DFT results

[DFT (r2SCAN)] hafnium(IV) nitride (Hf3N4) (Pnma): theoretical electronic band gap = 0.3 eV [experiment: Hf3N4 (cubic Th3P4 type, I-43d): band gap 1.8 eV (nearly direct; spectroscopy combined with theory, soft X-ray spectroscopy)]
[hybrid DFT (HSE06)] lanthanum dysprosium oxide (LaDyO3) (Pnma) (remark: 4f levels left out): theoretical electronic band gap = 6.3 eV
[r2SCAN+rVV10] Cd1 Ge1 Te4 Tl2 (I-42m): theoretical electronic band gap = 0.5 eV
[hybrid DFT (HSE06)] Ni3Al4O9 (P-1): theoretical electronic band gap = 4.2 eV
[DFT (r2SCAN)] LiSr5Ag5Mn(AsO4)6 (P1): theoretical electronic band gap = 1.0 eV
[hybrid DFT (HSE06)] Cu3 Ge3 Hf4 Ir2 Sc1 Sn2 (C2): theoretical electronic band gap = 0.3 eV
[hybrid DFT (HSE06)] Cd1 Cu2 Ge1 S3 Se1 (Cm): theoretical electronic band gap = 1.5 eV
[hybrid DFT (HSE06)] Br1 I6 Rb3 Zr2 (C2/c): theoretical electronic band gap = 1.0 eV
[hybrid DFT (HSE06)] Y11W12SbO48 (Cm): theoretical electronic band gap = 1.8 eV
[hybrid DFT (HSE06)] K2C6ON8 (Fddd): theoretical electronic band gap = 3.3 eV
[hybrid DFT (HSE06)] HfAuIn (P-62m): theoretical electronic band gap = 0.0 eV
[hybrid DFT (HSE06)] Br16 H2 Mg9 O2 S24 W12 (C2): theoretical electronic band gap = 2.1 eV
[hybrid DFT (HSE06)] N3 Sc1 W1 (I4/m): theoretical electronic band gap = 2.2 eV
[DFT (r2SCAN)] ZrTaSi2AsS (P4/nmm): theoretical electronic band gap = 0.0 eV
[r2SCAN+D4] Po1 Te2 (P-3m1) (remark: without spin-orbit coupling): theoretical electronic band gap = 0.6 eV
[DFT (r2SCAN)] Ni3Sb (Pmmn): theoretical electronic band gap = 0.0 eV
[hybrid DFT (HSE06)] Ag1 In1 Se4 Si1 (I-4): theoretical electronic band gap = 2.3 eV
[DFT (r2SCAN)] Ba1 O6 Si1 U1 (P42/m): theoretical electronic band gap = 2.3 eV
[hybrid DFT (HSE06)] Mg2 O8 Ti3 (P63mc): theoretical electronic band gap = 4.4 eV
[DFT (r2SCAN)] Ca2 Hg1 O4 (R-3m): theoretical electronic band gap = 2.2 eV
[DD-r2SCANH with spin-orbit coupling] GeSi35C36 (P3m1): theoretical electronic band gap = 1.3 eV
[hybrid DFT (HSE06)] Rb2Na4MgSc4HfO12 (Pmma): theoretical electronic band gap = 5.3 eV
[hybrid DFT (HSE06)] Be3 Ge1 N5 P1 (C2): theoretical electronic band gap = 4.7 eV
[hybrid DFT (HSE06)] Ca1 Ge2 O5 (C2/c): theoretical electronic band gap = 4.3 eV
[r2SCANh] As3 Na1 Sn2 (Cmc21): theoretical electronic band gap = 1.1 eV
[hybrid DFT (HSE06)] Ag1 In3 P2 Te2 (P-4m2): theoretical electronic band gap = 0.7 eV
[hybrid DFT (HSE06)] Zn4ReN5 (Cc): theoretical electronic band gap = 2.7 eV
[DFT (r2SCAN)] Cs2BeO2 (I4/mmm): theoretical electronic band gap = 3.4 eV
[GW (G₀W₀@r2SCAN)] As1 Ca1 Mg2 P1 (P2/c), start: r²SCAN: theoretical electronic band gap = 2.5 eV
[hybrid DFT (HSE06)] Fe1 I12 Pt5 (I-4m2): theoretical electronic band gap = 1.0 eV
[hybrid DFT (HSE06)] (NH4)2Cd(NH3)2(C2O4)Cl2 (P-1): theoretical electronic band gap = 4.9 eV
[hybrid DFT (HSE06)] thallous sulfide (Tl2S) (Fd-3m): theoretical electronic band gap = 0.7 eV [experiment: Tl2S (R-3): band gap 1.2 eV]